First-principles data

r2SCAN+SOC gives YNpH4 (yttrium neptunium hydride) (P4/mmm, no. 123) (remark: doubtful: it includes the strain energy of another functional's geometry) an energy relative to the composition-weighted average of NpH2 and YH2 in their Fm-3m forms of -11.55 meV per atom.